Calculated properties

Formula, Symmetry, Case, Method, Result
monoclinic CaP₂N₄, #9, valence-band holes, HSE06 + spin-orbit coupling, Seebeck coefficient α for a doping density of 1e+18/cm³ at 900 K 743 uV/K; Seebeck coefficient α for a doping density of 1e+19/cm³ at 900 K 545 uV/K; Seebeck coefficient α for a doping density of 1e+20/cm³ at 900 K 347 uV/K; Seebeck coefficient α for a doping density of 1e+21/cm³ at 900 K 150 uV/K
rhombohedral HfH₂S, #160, -, r2SCAN meta-GGA, average on-site harmonic force constant for hafnium 273 N/m; average on-site harmonic force constant for hydrogen 78 N/m; average on-site harmonic force constant for sulfur 183 N/m
ilmenite-type TlSbO3, R-3, at 600 K, r2SCAN+rVV10, lattice thermal conductivity 1.8 W m⁻¹ K⁻¹; monoisotopic lattice thermal conductivity 1.8 W m⁻¹ K⁻¹; lattice thermal conductivity at a grain size of 100 nm 1.6 W m⁻¹ K⁻¹; lattice heat diffusivity 0.79 mm²/s; volumetric specific heat at constant volume 2.24 MJ/(m³ K); heat-capacity-weighted anharmonic phonon linewidth as a percentage of frequency 3.3
cubic NiAsSe, #198, -, r2SCAN meta-GGA, E_form -0.31 eV atom⁻¹